CuCo2 (P-6m2) by r2SCAN → density of states within about 0.4 eV of the Fermi level 0.673 states/eV per atom, spin polarisation near the Fermi level -58.86 %, largest spin moment on one atom 1.862 μB
MnVAs2 (P-3m1), constrained to the MnVSb2 lattice by PBE → net magnetic moment 1.31 μB/atom
WVMo2O8 (Pmmm) by PBE → density of states within about 0.4 eV of the Fermi level 0.513 states/eV per atom, spin polarisation near the Fermi level -0.08 %
SnSi5C6 (P3m1), (0001)-plane biaxial strain: +2.4% by MACE-MPA-0 (machine-learned potential) → volume 11.9 Å³/atom